1. Al15Co12Li8Na (Cmmm, No. 65): r2SCAN calculated density 4.02 g cm⁻³, energy relative to competing phases 40 meV atom⁻¹, E_coh 3.81 eV atom⁻¹, electronic density of states at the Fermi level N(E_F) 0.33 per eV per atom
2. Li6Mg3Hf2Zr4N12 (C2/m): r2SCAN calculated density 5.81 g cm⁻³, E_coh 5.44 eV atom⁻¹
3. Ga9Ge2SiBiAs5 (P3m1, No. 156): r2SCAN calculated density 5.47 g cm⁻³, energy relative to competing phases 73 meV atom⁻¹, E_coh 3.22 eV atom⁻¹, electronic density of states at the Fermi level N(E_F) 0.08 per eV per atom
4. KBa5BiZn3Ge5O21 (P21, No. 4): r2SCAN calculated density 5.08 g cm⁻³, energy relative to competing phases 60 meV atom⁻¹, E_coh 4.84 eV atom⁻¹
5. In7Ni9K2Sb4 (R-3m, No. 166): r2SCAN+rVV10 calculated density 7.18 g cm⁻³, energy relative to competing phases 44 meV atom⁻¹, E_coh 3.70 eV atom⁻¹, electronic density of states at the Fermi level N(E_F) 0.48 per eV per atom
6. Li2VO4H (P21, No. 4): r2SCAN+D4 calculated density 2.65 g cm⁻³, energy relative to competing phases 37 meV atom⁻¹
7. Bi3Te4 (R-3m, No. 166): r2SCAN+rVV10 calculated density 7.83 g cm⁻³, energy relative to competing phases 68 meV atom⁻¹, E_coh 2.71 eV atom⁻¹, electronic density of states at the Fermi level N(E_F) 0.47 per eV per atom
8. zincblende CdTe (F-43m, No. 216): r2SCAN calculated density 5.66 g cm⁻³, energy relative to competing phases -336 meV atom⁻¹, E_coh 2.24 eV atom⁻¹; vs observed: density 5.9 g/cm³ (298 K), cohesive energy 96 kcal/mol, or 2.08 eV per atom (four-coordinate structure)
9. Al4ZnNb10 (P42/mnm, No. 136): r2SCAN calculated density 7.20 g cm⁻³, energy relative to competing phases -18 meV atom⁻¹, E_coh 5.67 eV atom⁻¹, electronic density of states at the Fermi level N(E_F) 0.66 per eV per atom
10. Pd5Au4Sn (P4/m): r2SCAN calculated density 14.53 g cm⁻³, energy relative to competing phases 12 meV atom⁻¹, E_coh 3.98 eV atom⁻¹, electronic density of states at the Fermi level N(E_F) 0.26 per eV per atom
11. wurtzite MgS (P63mc, No. 186): r2SCAN calculated density 2.06 g cm⁻³, energy relative to competing phases 23 meV atom⁻¹, E_coh 3.99 eV atom⁻¹; vs observed: MgS (Fm-3m): cohesive energy 4 eV per atom (from formation heats); MgS (cubic, Fm-3m): density 2.68 g/cm³ (theoretical density)
12. MoZrC2 (P63/mmc, No. 194): r2SCAN calculated density 7.68 g cm⁻³, E_coh 7.23 eV atom⁻¹, electronic density of states at the Fermi level N(E_F) 0.03 per eV per atom
13. Ce4N3 (Pm-3m, No. 221): r2SCAN calculated density 7.74 g cm⁻³, E_coh 5.72 eV atom⁻¹, electronic density of states at the Fermi level N(E_F) 0.645 per eV per atom
14. AlFe4CoCs4Ge6O24 (P-1, No. 2): r2SCAN+U calculated density 3.94 g cm⁻³, energy relative to competing phases 55 meV atom⁻¹
15. Ta2ZrC3 (P-3m1, No. 164): r2SCAN calculated density 11.59 g cm⁻³, energy relative to competing phases 0 meV atom⁻¹, E_coh 8.24 eV atom⁻¹, electronic density of states at the Fermi level N(E_F) 0.27 per eV per atom
16. AuBiO2 (C2/c, No. 15): r2SCAN calculated density 9.00 g cm⁻³, energy relative to competing phases 131 meV atom⁻¹, E_coh 3.55 eV atom⁻¹, electronic density of states at the Fermi level N(E_F) 0.02 per eV per atom
17. In2Sc3CsSe6 (P-1, No. 2): r2SCAN calculated density 4.59 g cm⁻³, energy relative to competing phases 32 meV atom⁻¹, E_coh 4.28 eV atom⁻¹
18. K2NiS2 (Immm): r2SCAN calculated density 2.95 g cm⁻³, energy relative to competing phases -2 meV atom⁻¹, E_coh 3.48 eV atom⁻¹
19. Hf7AsO16 (P1, No. 1): r2SCAN calculated density 9.79 g cm⁻³, energy relative to competing phases 64 meV atom⁻¹, E_coh 7.30 eV atom⁻¹
20. InPr5As4 (Cmcm, No. 63): r2SCAN+rVV10 calculated density 6.48 g cm⁻³, energy relative to competing phases 12 meV atom⁻¹, electronic density of states at the Fermi level N(E_F) 0.23 per eV per atom
21. SnB3O6 (P21/c, No. 14): r2SCAN calculated density 3.06 g cm⁻³, energy relative to competing phases 101 meV atom⁻¹, E_coh 6.12 eV atom⁻¹
22. Ti4NiO10 (I41/a, No. 88): r2SCAN calculated density 4.11 g cm⁻³, energy relative to competing phases 78 meV atom⁻¹, E_coh 6.22 eV atom⁻¹
23. GaSb5 (Cm, No. 8), nonmagnetic calculation: r2SCAN+rVV10 calculated density 6.30 g cm⁻³, E_coh 2.86 eV atom⁻¹, electronic density of states at the Fermi level N(E_F) 0.053 per eV per atom
24. ThIr2As (Cmcm): r2SCAN calculated density 14.88 g cm⁻³, energy relative to competing phases 57 meV atom⁻¹, E_coh 6.63 eV atom⁻¹, electronic density of states at the Fermi level N(E_F) 0.60 per eV per atom
25. Cu27Pb2Sn24Bi4 (C2/m): r2SCAN calculated density 8.58 g cm⁻³, energy relative to competing phases 38 meV atom⁻¹, E_coh 3.44 eV atom⁻¹, electronic density of states at the Fermi level N(E_F) 0.36 per eV per atom
26. cubic Zr2C (Fd-3m): r2SCAN calculated density 6.16 g cm⁻³, E_coh 7.07 eV atom⁻¹, electronic density of states at the Fermi level N(E_F) 0.288 per eV per atom
27. W3Si5B (Cmcm, No. 63): r2SCAN calculated density 10.30 g cm⁻³, energy relative to competing phases 85 meV atom⁻¹, E_coh 6.17 eV atom⁻¹, electronic density of states at the Fermi level N(E_F) 0.19 per eV per atom
28. BaTi16N20 (R-3m): r2SCAN calculated density 4.51 g cm⁻³, energy relative to competing phases 44 meV atom⁻¹, E_coh 6.40 eV atom⁻¹, electronic density of states at the Fermi level N(E_F) 0.22 per eV per atom
29. Co2AgSe4 (C2/m, No. 12): r2SCAN+rVV10 calculated density 7.35 g cm⁻³, energy relative to competing phases 40 meV atom⁻¹, E_coh 3.69 eV atom⁻¹, electronic density of states at the Fermi level N(E_F) 0.03 per eV per atom
30. Pd2K (P63/mmc, No. 194): r2SCAN calculated density 6.96 g cm⁻³, energy relative to competing phases 19 meV atom⁻¹, E_coh 3.05 eV atom⁻¹, electronic density of states at the Fermi level N(E_F) 0.67 per eV per atom
31. Ti6BiS13Cl (R3, No. 146): optB88-vdW calculated density 3.32 g cm⁻³, energy relative to competing phases 75 meV atom⁻¹
32. Mg2GaPN4 (Pmn21): r2SCAN calculated density 3.88 g cm⁻³, energy relative to competing phases 34 meV atom⁻¹, E_coh 4.57 eV atom⁻¹